First-principles data

PBE run on HfZr₂NbO₈ (Pmm2, no. 25), uniaxial [100] strain of -1.5% (remark: doubtful) finished: electronic DOS in a window of about ±0.4 eV centered on the Fermi energy = 0.259 states/eV per atom
rVV10 run on Hf₃Ta₅Si₈ (Pm, no. 6) finished: electronic DOS in a window of about ±0.4 eV centered on the Fermi energy = 0.477 states/eV per atom
PBEsol run on HfWNb₂O₈ (Cmm2, no. 35) finished: electronic DOS in a window of about ±0.4 eV centered on the Fermi energy = 0.424 states/eV per atom
PBEsol run on CoNi₃Si₈ (Pmmm, no. 47), (001) in-plane biaxial strain of +1.5% finished: electronic DOS in a window of about ±0.4 eV centered on the Fermi energy = 0.213 states/eV per atom, elastic strain energy = 5.723 meV per atom, average in-plane stress (σ_xx + σ_yy)/2 (tensile > 0) = 4.664 GPa